DFT results

When monoclinic MnScN2 (space group P2_1/c) is calculated with r²SCAN, the net spin moment is 0.00 μB/atom.
When monoclinic Be2GaAl5Si2N10 (space group P2_1) is calculated with r²SCAN, the net spin moment is 0.00 μB/atom.
When trigonal Pt2Ga2Te5 (space group P-3m1) is calculated with r2SCAN+rVV10, the net spin moment is 0.00 μB/atom.
We ran r²SCAN on monoclinic BiGaO3 (space group C2/c) and found that its net spin moment is 0.00 μB/atom.